Calculated properties

| Compound | Symmetry | Case | Theory | Average volume per atom [Å3/atom] |
|---|---|---|---|---|
| ordered Sn0.125Si0.375Ge0.5 | P3m1 | external pressure of 0.5 GPa | optB88-vdW | 24 |
| Ta3Ga | P4/mmm | - | DFT-PBEsol | 17 |
| MnSi2 | P4/mmm | - | DFT-PBEsol | 13 |
| Cu2CdSnSeSTe2 | Cm | - | BEEF-vdW | 28 |
| ordered Ga0.5Al0.5P | I-42d | under biaxial strain of -1.5% in the (001) plane | MACE-MPA-0 (machine-learned potential) | 21 |
| Zr3SiO | Cmcm | - | HSE12 | 16 |
| PbSe2 | I4/mcm | - | DFT-PBEsol | 26 |
| BAl2P2As | P3m1 | - | DFT-r2SCAN | 18 |